{"formula": "loss of one H atom from adsorbed Mo(OH)Cl₄ to the Mo(110) surface, leaving MoOCl₄* and H*", "xc": "optB88-vdW//rev-vdW-DF2", "remark": "this method puts whole depositions too far uphill", "surface reaction energy ΔE, each adsorbate in its own cell [eV]": -0.94}
{"formula": "dissociative electron capture by gaseous TiCl₂Br to give TiClBr + Cl⁻", "xc": "PBE0-D3(BJ)//ωB97X-D3(BJ)", "remark": "not checked against measurements", "thermochemical threshold E_th(0 K) [eV]": 0.92}
{"formula": "oxygen vacancy with incorporated nitrogen near the interface between amorphous Al₂O₃ and the amorphous InGaZn₄O₇ beneath it", "case": "at a depth of 5.2 Å in amorphous Al₂O₃ from interface 1", "xc": "TASK", "remark": "one site in one model; a metastable level in HSE06; the same calculation in HSE06 missed its lab check", "(+1/0) charge transition level above the a-InGaZn₄O₇ VBM [eV]": 0.95, "(0/-1) charge transition level above the a-InGaZn₄O₇ VBM [eV]": 1.20}
{"formula": "InGaZnO₄ quenched into the amorphous state at 3 K ps⁻¹", "case": "Zn atom (bonded to 4 O; 3.76 Å from the defect) at an O vacancy holding one H (charge +1; as H on metal; the missing O was bonded to 1 In, 1 Ga and 2 Zn; nearest metals Ga at 1.9 Å, Zn at 2.1 Å, Zn at 2.5 Å, In at 2.6 Å and Ga at 3.5 Å)", "xc": "DFT (r2SCAN)", "remark": "such values missed their lab check; a learned potential made the glass", "zinc-67 quadrupolar coupling C_Q [MHz]": 27.4, "quadrupolar asymmetry parameter η_Q": 0.61}
{"formula": "gas-phase dissociation MoO2Cl(NEt2) → MoO2Cl + NEt2", "xc": "r²SCAN-D4//ωB97X-D3(BJ)", "remark": "not checked against measurements", "bond strength (BDE, 0 K) [eV]": 3.63}
{"formula": "OH/NH-covered β-Si₃N₄(0001), with 6.0 OH nm⁻² and 6.0 NH nm⁻²", "case": "reaction N-H* + Hf(NMe2)4 → N-Hf(NMe2)3* + HNMe2 (Hf(NMe2)4 = tetrakis(dimethylamido)hafnium) at a full inhibitor layer of (dimethylamino)trimethylsilane (bound by SiMe3(NMe2) + H* → SiC3H9* + C2H7N; 2.0 per nm²), at a gas pressure of 10 Pa, in a 1.50 nm² simulation cell", "xc": "transition-state theory on HSE06-D3(BJ)//r²SCAN+rVV10", "remark": "not checked against measurements; from a constrained structure, not a true saddle; the slab has a lower form; with estimated vibrations", "log10 of the forward rate constant from the adsorbed state (s⁻¹) at 250 °C": -44.1}
{"formula": "4H-CSi", "case": "hydrogen interstitial paired with boron on the silicon site, ground-state structure at each charge state q", "xc": "hybrid DFT (HSE06)", "remark": "not checked against measurements", "formation energy change ΔE_form of the defect in charge state 0 for a -1.5% hydrostatic change in cell volume [meV]": -31, "formation energy change ΔE_form of the defect in charge state 0 for a +1.5% hydrostatic change in cell volume [meV]": 28, "ΔE_form (-2% biaxial strain, (001) plane, q = 0) [meV]": -378, "ΔE_form (+2% biaxial strain, (001) plane, q = 0) [meV]": 352, "change in defect formation energy at -1% strain under uniaxial stress along [100], charge state 0 [meV]": -74, "change in defect formation energy at +1% strain under uniaxial stress along [100], charge state 0 [meV]": 71}
{"formula": "short-circuited TiN(111)/wz-Al₀.₆₇Sc₀.₃₃N(0001)/TiN(111) heterostructure with each electrode terminated by its Ti plane", "case": "ferroelectric: 16 cation layers, single domain, ordering: zigzag minority-cation chains, electrodes: rock-salt TiN strained to the ferroelectric, interfaces: abrupt", "xc": "r²SCAN+rVV10", "remark": "not checked against measurements; the electrode is strained by up to 5.6%", "zero-field surface-normal polarization of the local structure at mid-thickness (layered hexagonal P6₃/mmc phase taken as P = 0) [μC/cm²]": 109.5, "electric displacement field at the center of the film [μC/cm²]": 111.0, "mid-film ε_⊥ (vs. bulk clamped to the film's in-plane lattice) [%]": 0.3}
{"formula": "GaN:Te (P6_3mc, N_Te = 9.2×10²⁰ cm⁻³, substitutional on 2.08% of the N sublattice)", "case": "periodic charge-neutral doping, pristine r2SCAN lattice constants, SOC not included", "xc": "HSE06 on r²SCAN geometries", "remark": "not checked against measurements", "Fermi level relative to the conduction band minimum in the rigid-band model of the undoped host with the same number of electrons [eV]": 1.159, "D(E_F) for rigid bands of the pure host at matched electron density [per eV per cm³]": 1.6e+21}
{"formula": "amorphous In-Ga-Zn oxide (In:Ga:Zn = 10:1:1)", "case": "In atom (bonded to 6 O; 3.87 Å from the defect) at interstitial H (charge -1; as a hydroxyl; nearest metals Ga at 2.4 Å, In at 2.4 Å, Zn at 2.6 Å, In at 2.8 Å and In at 3.1 Å)", "xc": "HSE06 on r²SCAN geometries", "remark": "such values missed their lab check, which had only other elements; a learned potential made the glass; metals trap two of the electrons, and in HSE06 such forms are almost never as stable as charge +1; includes a lasting rearrangement of the glass", "quadrupole coupling constant C_Q of ¹¹⁵In [MHz]": -166}
{"formula": "amorphous In-Ga-Zn-O (In:Ga:Zn = 1:3:2)", "case": "O atom (neighbours Ga at 1.91 Å (which has 5 O), Zn at 1.94 Å (4 O), Zn at 2.07 Å (4 O), Zn at 2.22 Å (4 O); 3.93 Å from the defect) at an O vacancy (charge 0; the missing O was bonded to 3 In and 1 Ga; nearest metals Ga at 1.7 Å, In at 2.2 Å, In at 2.5 Å, In at 2.6 Å and Zn at 3.1 Å), broadened by 1 eV, energy scale aligned to the experimental peak of ZnO", "xc": "r²SCAN with a full core hole", "remark": "not checked against measurements; a learned potential made the glass", "cross section at the 1st of 3 maxima in the O K-edge NEXAFS spectrum [Mb]": 1.55, "maximum cross-section σ_max of O K-edge absorption peak 2 of 3 [Mb]": 0.45, "oxygen K-edge X-ray absorption cross section at peak 3 of 3 [Mb]": 0.45}
{"formula": "reaction AlH(N(CH3)3)* → Al(N(CH3)3)* + H* on Al-terminated Al3Ti(110)", "xc": "RPBE//rev-vdW-DF2", "remark": "this method puts whole depositions too far uphill", "surface reaction energy ΔE, each adsorbate in its own cell [eV]": 0.11}
{"formula": "CoCp2 adsorbed on amorphous SiO2 with 4.1 OH per nm²", "case": "molecularly adsorbed at 0.69 per nm²", "xc": "r²SCAN+rVV10", "remark": "one small patch, and a learned potential made the glass; the surface is metastable, as it has a lower form", "energy cost of deforming the surface to its adsorbed geometry [eV]": 0.13, "energy cost of distorting the adsorbate from its free geometry to its adsorbed geometry [eV]": 0.04, "interaction energy (E_int) of the distorted fragments, adsorbate and surface [eV]": -1.05, "nonlocal vdW term of the adsorption energy [eV]": -0.50}
{"formula": "the gas-phase dissociation RhCp(PMe3) → Rh(PMe3) + Cp", "xc": "B2GP-PLYP-D3(BJ)//ωB97X-D3(BJ)", "remark": "not checked against measurements; a ground state's spin is unsure", "bond strength (BDE, 0 K) [eV]": 2.94}
{"formula": "amorphous Si₂₈B₆P₄O₇₅ (BPSG, 3 B : 2 P : 14 Si)", "case": "one NO molecule, lowest-energy site in one cell, centered 3.1 Å from the nearest atom of the pristine glass, shortest contact N–O 2.92 Å", "xc": "r²SCAN+rVV10", "remark": "not checked against measurements; the glass is a bond-switching model; the search can miss sites where the gas takes an electron or reacts", "solution energy (relative to the free gas, negative if bound) [eV]": -0.36, "ZPE correction to E_sol [eV]": 0.02}
{"formula": "fluorinated beta-Ga₂O₃(010), 11.6 F/nm²", "case": "ligand transfer F* + CCl4 → Cl* + CFCl3, which hands Cl to a top Ga atom (originally bonded to 3 F and 2 O), 1.37 nm² surface cell", "xc": "ωB97M-V//r²SCAN+rVV10", "remark": "not checked against measurements; the ligand ends on another atom; the surface is metastable, as it has a lower form", "net reaction energy including product desorption, relative to the separated reactants [eV]": -0.59}
{"formula": "adlayer of Cp on Ni/Si-terminated NiSi(010) (axes b < a < c)", "case": "surface cell area 1.16 nm²", "xc": "r²SCAN+rVV10//rev-vdW-DF2", "remark": "not checked against measurements; a forced packing, past saturation", "average formation energy per adsorbed species at 4.3 per square nanometre, relative to CH₄ and H₂ in the gas phase [eV]": 5.88}
{"formula": "pair of neutral Co and Pb atoms in vacuum", "case": "lowest electronic state found, interaction energy divided by the bare nuclear Coulomb repulsion", "xc": "scalar-relativistic r²SCAN", "remark": "not checked against measurements; r2SCAN's free Co atom has a configuration that isn't the lowest in CCSD(T); lacks spin-orbit coupling, which matters here", "screening function at an interatomic distance of 1.6 Å": 0.000623, "screening function at an interatomic distance of 1.8 Å": 0.000189, "screening function at an interatomic distance of 2 Å": -2.68e-05, "screening function at an interatomic distance of 2.2 Å": -0.000128}
{"formula": "otherwise H-covered Si(001)-2×1", "case": "reaction Si3H8(g) → Si2H5* + SiH3* (dissociative adsorption; Si2H5 goes to the Si atom and SiH3 to the Ge atom) at neighbouring atoms of two dimers in one row (bare Si and bare Ge), 2.36 nm² cell", "xc": "transition-state theory on HSE06-D3(BJ)//r²SCAN+rVV10", "remark": "r2SCAN+rVV10 missed its lab check on barriers; a lower path may exist", "log10[k(800 °C)/s⁻¹], starting from the adsorbed state": 10.3, "log10[k(1000 °C)/s⁻¹], starting from the adsorbed state": 10.5}
{"formula": "the aqueous equilibrium [Cu(C2H7NO)(H2O)4]²⁺ + C2H7NO ⇌ [Cu(C2H7NO)2(H2O)2]²⁺ + 2 H2O", "case": "ligand, in any protonation state: ethanolamine", "xc": "PBE0-D3(BJ)/SMD//B3LYP-D4 with 12 explicit outer waters", "remark": "the same calculation in ωB97M-V/SMD missed its lab check; the method's mean absolute error on like measurements is 2.2 log units", "log10 K_assoc at T = 25 °C": 6.6}
{"formula": "bcc molybdenum with its (100) face coated by a thin layer of melt-quenched TiN", "case": "layer coverage 44 nm⁻², mean over 2 configurations, surface supercell area 159 Å²", "xc": "DFT (r2SCAN)", "remark": "not checked against measurements; a learned potential made the layer; the bare face reconstructs in this cell; so thin a layer can crystallize, which makes the result depend on the cell; a lower electronic state was found but not used", "k∥-conserving fraction of electron reflection": 0.46, "electron interband reflection coefficient": 0.38}
{"formula": "the gas-phase dissociative electron attachment e⁻ + SiOClBr → SiClBr⁻ + O", "xc": "B2GP-PLYP-D3(BJ)//ωB97X-D3(BJ)", "remark": "not checked against measurements", "thermochemical threshold E_th(0 K) [eV]": 4.16}
{"formula": "reaction Ir(CH3CH(CH2)CH3)F5* → Ir(CH3C(CH2)CH3)F5* + H* on Al/Ir-terminated IrAl(110)", "xc": "harmonic transition-state theory on r²SCAN+rVV10//rev-vdW-DF2", "remark": "the same calculation in rev-vdW-DF2 missed its lab check on barriers", "log10 of the reverse rate constant in s⁻¹ at 300 °C, per site at unit coverages": 5.3}
{"formula": "NH₂/H-terminated Si(100)-(2×1) (one of each per dimer, all NH₂ on the same side of the dimer row)", "case": "surface N atom (bonded to 2 H and Si, and to Mo of the adsorbate; 0.1 Å above the adsorbate-free surface's top heavy atom; one of 2 alike) beside reacted MoO2Cl2 (split into Cl2MoO (on N) and O (on Si)), areal coverage of 0.85 per square nanometer", "xc": "PBEsol ΔSCF on r²SCAN+rVV10 geometries", "remark": "its lab check passed, but had no case like this; other products may be lower", "binding energy E_b of the nitrogen 1s level with respect to the vacuum level of the surface without adsorbates (calibrated to one measured line) [eV]": 403.12}